Computed values

Tl3AtF2 (space group P2_1/m) by r2SCAN shifted to the HSE06 gap with spin–orbit coupling -> computed absorption onset relative to the band gap 0.29 eV, energy at which direct absorption first reaches 10 per micrometre 2.56 eV, α_direct at λ = 589 nm 0.00 per μm, ideal solar cell efficiency η (thickness L = 0.5 μm, direct absorption) 14.0 %